We ran HSE06 on r²SCAN geometries on an O atom (bonded to 2 In and 2 Ga; 3.35 Å from the defect) at an O vacancy (charge +2; the missing O was bonded to 1 In and 2 Ga; nearest metals Ga at 2.1 Å, In at 2.1 Å, Ga at 2.2 Å, Ga at 2.6 Å and Ga at 3.4 Å) in amorphous In-Ga oxide (In:Ga = 1:2) (remark: such values missed their lab check; a learned potential made the glass) and found that its quadrupole coupling C_Q of ¹⁷O is -3.73 MHz.
We ran PBEsol ΔSCF on r²SCAN+rVV10 geometries on an N atom (bonded to H and 2 C, and to Ir of the surface) of intact adsorbed HNEtMe on uncovered (111) face of iridium (0.98 nm⁻² coverage) (remark: not checked against measurements) and found that its core-level N 1s binding-energy shift (relative to N bonded to H and 2 C in gaseous HNEtMe, after adding the adsorbate-free surface's work function) is 0.71 eV.
When one impact of a neutral 25 eV Ar atom on chlorinated m-HfO2(-111) with 2.3 on-top Cl and 6.9 bridge-site Cl per nm² (perpendicular incidence, impact site 0.1 Å from the centre of the largest hollow among the top atoms, path missing O (0.6 Å below the top) by 0.14 Å and Hf (0.1 Å below the top) by 1.89 Å, slab temperature 0 K) is calculated with r²SCAN molecular dynamics (remark: the total energy wasn't well conserved; one trajectory, not a mean), the kinetic energy of the atoms that stay (at the run's end, after 555 fs) is 5.67 eV, the gain in potential energy (at the run's end, after 555 fs) is 8.29 eV and the energy carried off by the damping that stands for the surrounding solid (at the run's end, after 555 fs) is 9.54 eV.
We ran PBEsol on HSE06 geometries on copper in an interstitial position complexed with lanthanum on the aluminum site in corundum (Al2O3) (charge +3, spin 1, about C1 symmetry, nucleus: Cu with 6 O at 1.87 to 1.93 Å and 1 Al at 2.27 Å, part of the defect and with the most spin) (remark: transition-metal guests' couplings missed their lab check; much of the isotropic part may be the PAW potential's error; the orbital term is left out, and may be large) and found that its isotropic ⁶³Cu hyperfine coupling a is -170 MHz.
When a single Mg adatom on β-Si3N4(10-10) with 4.5 NH2 and 4.5 NH per nm² (adsorbed without reacting with the surface) is calculated with r²SCAN+rVV10 (remark: this method missed its lab check), the binding energy against the free atom (positive if bound) is 0.36 eV.
When zinc on the aluminum site complexed with silicon on the aluminum site in AlN (charge +1, spin 1/2, about C1 symmetry, nucleus: N with 3 Al at 1.84 to 1.89 Å and 1 Zn at 1.95 Å, 3.28 Å from the atom with the most spin) is calculated with HSE06, the isotropic ¹⁴N hyperfine coupling a is 2.20 MHz, the axial ¹⁴N hyperfine coupling b (A∥ = a + 2b) is 3.19 MHz, the quadrupole coupling eQVzz/h of ¹⁴N is 0.95 MHz, the field-gradient asymmetry η is 0.42, the net spin on the atom (in its Voronoi cell) is 0.059 electrons and the net s spin on the atom (in its PAW sphere) is 0.002 electrons.
When Nb solute at the Ru(0001)∥bcc-Ta(110) CSL interface (most open Ru lattice site, one substitutional solute per 0.76 nm² of interface, 6:5 surface-cell coincidence, 19.5° rotation between lattices, Ta strain 0.2% / -1.8%) is calculated with r2SCAN (remark: not checked against measurements; an idealized interface, with no sites tried inside the Ta), the segregation energy from a substitutional site in bulk Ru (negative if bound) is 0.24 eV.
We ran rev-vdW-DF2 with HSE06 band edges on Er on Ga's site in luzonite Ga3AlAs4 (P-43m) (an ordered alloy, with the pure elements as reservoirs) (remark: the guest's 4f shell is frozen; not checked against measurements) and found that its formation energy with Fermi level in mid gap is -0.10 eV and its most stable charge with Fermi level in mid gap is 0.00 e.
We ran LDA on a bilayer of PtSSe (S-Pt-Se from the bottom) on PtSe2 sliding from AbC AbC to AbC BcA stacking (sites lettered from the bottom, anions in capitals, strained to a common lattice) (remark: not checked against measurements; the LDA lacks long-range dispersion) and found that its interlayer binding energy (in AbC AbC stacking) is 23.40 meV/Å².
We ran harmonic transition-state theory on optB88-vdW//rev-vdW-DF2 on SiHCl3(ads) → SiCl3(ads) + H(ads) on MoSi2(112) (tetragonal, Si termination, F precoverage 14.5 nm⁻²) (lateral cell area: 1.24 nm²) (remark: the same calculation in rev-vdW-DF2 missed its lab check on clean surfaces' barriers; the surface itself rearranges; the layer has a lower arrangement that the search missed; the layer rearranges into a higher form than its reference, and a lower one may exist; may include a further rebuilding of the surface; may be too fast, as any rise to the separated fragments isn't counted) and found that its log10 of the forward rate constant in s⁻¹ (200 °C) is -4.9, its log10 of the forward rate constant in s⁻¹ (300 °C) is -1.9 and its log10 of the forward rate constant in s⁻¹ (400 °C) is 0.2.
When a struck N lattice atom in GaN (P6_3mc) (wurtzite, PKA bonded to 4 Ga, 192-atom supercell at 0 K, recoil direction [0.45 -1 0.55 0.56], 32° from the direction to a bonded neighbor, impact parameter 1.0 Å with the Ga atom 1.6 Å ahead, single trajectory at a PKA energy of 15.7 eV) is calculated with r2SCAN (remark: not checked against measurements), the energy stored in the relaxed damage is 7.48 eV.
When an unsupported (111) nanosheet comprising 5 cationic layers of orthorhombic Pbcn-Hf0.5Zr0.5O2 (-1.5% equibiaxial strain, adsorbate-free, plane-by-plane Hf/Zr alternation, hkl relative to a 4.9 × 5.7 × 5.2 Å cell) is calculated with r²SCAN+rVV10 (remark: not checked against measurements; it may have no barrier to the lower form; only metastable), the spacing between cation layers 1 and 2 (counted from the polarization's positive face) is 2.863 Å, the spacing between cation layers 2 and 3 (counted from the polarization's positive face) is 2.907 Å, the spacing between cation layers 3 and 4 (counted from the polarization's positive face) is 2.983 Å and the spacing between cation layers 4 and 5 (counted from the polarization's positive face) is 3.129 Å.
We ran rev-vdW-DF2 on an adsorbed layer of CO on Al-terminated NiAl(100) (lateral cell area: 1.0 nm²) (remark: not checked against measurements; lies above a mixture of thinner and denser layers in rev-vdW-DF2) and found that its mean adsorption energy per adsorbate (negative if bound) (6.0 per nm²) is -1.31 eV and its mean adsorption energy per adsorbate (negative if bound) (8.0 per nm²) is -1.10 eV.
When nitrogen on the oxygen site complexed with lanthanum on the zirconium site in monoclinic ZrO2 (charge -1, spin 1/2, on the O site with 4 Zr at a mean 2.21 Å, about C1 symmetry, nucleus: O with 3 Zr at 2.05 to 2.17 Å, 2.85 Å from the atom with the most spin) is calculated with r²SCAN on HSE06 geometries (remark: this charge is never the stable one; in a test radical the isotropic part was over 25% off the all-electron value), the isotropic ¹⁷O hyperfine coupling a is -8.32 MHz and the axial ¹⁷O hyperfine coupling b (A∥ = a + 2b) is -5.29 MHz.
When iron in an interstitial position in sinoite (Si2N2O) (in the most stable geometry along its diffusion pathway) is calculated with HSE06 (remark: not checked against measurements), the relaxation volume (charge +2, Fermi level at the valence band top) is -10.5 Å³ and the relaxation volume (charge +2, Fermi level at the conduction band bottom) is 8.0 Å³.
When a Cl atom (in Cl5W; bonded to W, and to Si of the surface; one of 2 alike) of reacted WCl6 (split into Cl5W (on Co and Si) and Cl (on Si)) on bare CoSi2(111), ending in a Si-Co-Si trilayer (coverage 0.91 per nm²) is calculated with r²SCAN on r²SCAN+rVV10 geometries (remark: other products may be lower), the Bader charge of Cl (ground state) is -0.67 e, the Bader charge of Cl (with the core hole, counting its charge) is -0.09 e and the adsorbate's gain of Bader electrons with the core hole (which overstates the charge transfer) is 0.65.